DFT results

formula & space group & system & method & computed E$_{gap}$ [eV] \\
\hline
ordered InP$_{0.5}$Sb$_{0.5}$ & P-4m2 & at 1.5 GPa & vdW-DF3-opt2 & 0.00 \\
ordered SnPbS$_{0.5}$Se$_{1.5}$ & P3m1 & - & HSE & 1.35 \\
Cu1 In1 Pt1 Sc1 & F-43m & - & HSE & 0.00 \\
S5 Te1 W2 Zr1 & P3m1 & - & r2SCAN+D3(BJ) & 0.00 \\
Al2 As1 Ga1 N2 & P3m1 & - & DFT-LDA & 0.00 \\
Fe3 Pt1 Si4 & R3 & - & LAK & 0.00 \\
Mo3 S8 Ta1 & Imm2 & - & r2SCAN+D3(BJ) & 0.00 \\
Ag4 Cd1 La5 & P4/mmm & +1% biaxial strain parallel to (001) & r²SCAN & 0.00 \\